Q: What does PBEsol give for AgCu (space group P4/nmm)?
A: The near-Fermi-level density of states (DOS, window half-width ≈ 0.2 eV) is 0.280 states/eV per atom, the average v_F is 10.92 10⁵ m/s, the Drude plasma energy ħω_p averaged over directions is 8.526 eV, the intraband plasma frequency ω_p (E ∥ ab) is 8.699 eV, the free-carrier plasma energy in the c direction is 8.168 eV and the direction-averaged ρλ is 8.038 10⁻¹⁶ Ω m².

Q: What does PET-MAD-S 1.6 (machine-learned potential) give for InAu₂Ba₂ (space group Immm, orthorhombic)?
A: The lowest q = 0 optical phonon frequency ν_opt (minus sign if imaginary) is 39.68 cm^-1.

Task: estimate the EAM (force field) result for Ag₂Pt₃Pd₃ (space group P2/m, monoclinic).
Answer: transverse sound velocity v_t of the polycrystalline aggregate 1.855 km/s and Debye temperature from elastic constants 251.9 K

Task: estimate the v2-sregTM result for Pr₂LiS₃H (space group Immm, orthorhombic).
Answer: magnetic moment 0.6 μB/atom

Q: What does PBEsol give for ZnNiGe (space group P4/nmm, tetragonal)?
A: The compression modulus is 121 GPa.

Q: What does HSE06 give for Mo₂NbSiC₄ (space group P3m1, trigonal)?
A: The formation enthalpy is 0.1 eV/atom.

Task: estimate the LDA result for MoRu3 (space group Pmm2).
Answer: near-Fermi-level density of states (DOS, window half-width ≈ 0.2 eV) 0.919 states/eV per atom and average v_F 4.510 10⁵ m/s

Task: estimate the r2SCAN result for Ti₂BTe (space group R-3m, rhombohedral) (on the lattice of Hf2BTe).
Answer: ab-plane ρ × λ 10.94 10⁻¹⁶ Ω m² and ρ_0 × λ (∥ c) 71.78 10⁻¹⁶ Ω m²

Task: estimate the PET-MAD-S 1.6 (machine-learned potential) result for HfMgF₆ (space group Fm-3m, cubic).
Answer: compression modulus 79 GPa

Q: What does HSE12s give for HfTiGe2O8 (space group I-4)?
A: The computed direct gap E_g,dir is 4.738 eV.

Q: What does LDA (VWN) give for ordered Ta₀.₇₅Nb₀.₂₅Pd₂ (space group C2/m, monoclinic)?
A: The near-Fermi-level density of states (DOS, window half-width ≈ 0.4 eV) is 0.602 states/eV per atom.

Task: estimate the PBEsol result for NbBaNO₂ (space group P4mm, tetragonal).
Answer: computed direct gap E_g,dir 1.202 eV